Formula & System & Functional & Remark & Core-level Hf 4f7/2 binding energy (from the vacuum level of the adsorbate-free surface, calibrated to one measured line) [eV] \\
\hline
amorphous HfO2 with 6.7 OH per nm² & surface Hf atom (bonded to 6 O, and to S of the adsorbate; 3.3 Å below the adsorbate-free surface's top heavy atom) beside intact adsorbed H2S, coverage 0.84 per nm² & r2SCAN ΔSCF on r2SCAN+rVV10 geometries & its lab check passed, but had no case like this; one small patch, and a learned potential made the glass; its calibration, in a metal, may not carry over; less sure for a transition metal in a compound & 20.78 \\